DFT results

solid Sr(C5Me5)2(thf)2 (molecular crystal, space group C2/c, 4 formula units per primitive cell) was studied in PBE0-D4//rev-vdW-DF2 (remark: the same calculation in rev-vdW-DF2 missed its lab check on differences between like compounds), where its sublimation enthalpy at 298 K equals 145.4 kJ/mol. Within r²SCAN-D4//rev-vdW-DF2, solid Ba(C5Me5)2(C4H13N3) (C4H13N3 has SMILES NCCNCCN) (molecular crystal, C2/c, Z = 4 (primitive cell), ordered model of the disordered structure) (remark: the same calculation in rev-vdW-DF2 missed its lab check on differences between like compounds) is found to have a sublimation enthalpy at 298 K of 156.5 kJ/mol. Within r²SCAN-D4//rev-vdW-DF2, solid Pd(C8H11O2)2 (C8H11O2 has SMILES CC(=O)C1=C([O-])CCCC1) (molecular crystal, space group Pbca, Z = 4) (remark: the same calculation in rev-vdW-DF2 missed its lab check on differences between like compounds) is found to have a sublimation enthalpy at 298 K of 152.6 kJ/mol. solid C12H27S3Sb (SMILES CC(C)(C)[S][Sb]([S]C(C)(C)C)[S]C(C)(C)C) (molecular crystal, space group P63, 2 formula units per primitive cell, an ordered model of a disordered crystal) was studied in PBE0-D4//rev-vdW-DF2 (remark: the same calculation in rev-vdW-DF2 missed its lab check on differences between like compounds), where its sublimation enthalpy at 298 K equals 110.8 kJ/mol.